Calculated properties

hcp Ru in P63/mmc, at 4.5 GPa by PET-OMAD-S (machine-learned potential) (remark: without LO-TO splitting) -> ω_max(Γ) 264 1/cm
AlBP2 in P-4m2, at 20 GPa by DFT-PBEsol -> cell parameter a 3.298 Å, c-axis lattice parameter 5.059 Å, volumetric mass density 3.009 g/cm^3, average nearest-neighbor distance 2.016 Å, min. B–1NN distance 1.945 Å, distance from B to its farthest first-shell neighbor 1.945 Å